Simulation summary

Crystal & Space group & Functional & Density of states within about 0.2 eV of the Fermi energy [states/eV per atom] \\
\hline
V$_2$ZrN & P4/nmm, tetragonal & MS-B86bl & 0.824 \\